Formula  Space group  Functional  Remark  Result
B2 Li2 O6 Sn1  P-3  r²SCAN+rVV10  -  density of states effective mass for electrons 0.67 m_0; effective density of states in the conduction band at 300 K 1.4e+19 per cm³; spacing of the two lowest CBs 2.72 eV; valence-band hole effective mass 5.3 m_0; hole DOS mass m_dh 24 m_0; VB effective density of states at 300 K 3e+21 per cm³
CaIrF6 (calcium iridium fluoride)  C2/m  r2SCAN  -  largest spin magnetic moment in an atom-centered sphere 0.51 μB
I-phase Cu2MoS4  -  r²SCAN+rVV10  -  V_zz(Cu) -1.56 ×10²¹ V/m²; asymmetry parameter η of the Cu EFG tensor 0.95; abs(C_Q) for Cu 8.32 MHz; highest Cu NQR frequency 4.75 MHz; V_zz(Mo) 3.30 ×10²¹ V/m²; asymmetry parameter η of the Mo EFG tensor 0.00
Ba3CaTa2O9 (barium calcium tantalum oxide)  P-3m1  r2SCAN  -  ΔE(VB1–VB2) 0.00 eV
NiPd3Cu4  P4/mmm  r2SCAN  -  average volume per atom 12.7 Å3/atom
Sr-Pd-In compound Sr3Pd4In2  C2/m  r2SCAN  -  strontium 4d density of states at the Fermi energy per eV per strontium atom 0.38; palladium 4d density of states at the Fermi energy per eV per palladium atom 0.19; indium 5s density of states at the Fermi energy per eV per indium atom 0.061; indium 5p density of states at the Fermi energy per eV per indium atom 0.79
Mg-Co compound Mg2Co  Fddd  r2SCAN  metallic, and in good metals electrons carry most of the heat  bulk/shear modulus ratio 1.94; longitudinal sound velocity v_L 5.72 km s⁻¹; shear wave velocity 3.16 km s⁻¹; average acoustic velocity 3.53 km s⁻¹; Debye temperature θ_D 408 K; theoretical minimum κ_L 1.0 W/(m·K)
Zr2FeIr3Si4 (zirconium iron iridium silicide)  P-4m2  r2SCAN  -  ΔH_f -0.85 eV/atom